Simulation summary

Formula	Symmetry	Method	Remark	ΔHf [eV/atom]	observed
SrEu3O4	Pm-3m	r²SCAN+rVV10	-	-3.10	-
MnSe2	Pnma	DFT-LDA	doubtful: it includes the strain energy of another functional's geometry	-0.36	MnSe2 (Pa-3): formation enthalpy -180.5 kJ/mol (298 K)
AlScO₃	R3m	MACE-MPA-0+D3(BJ) (machine-learned potential)	-	-3.10	-
GaScO₃	C2/m	DFT (PBEsol)	doubtful: it includes the strain energy of another functional's geometry	-2.79	-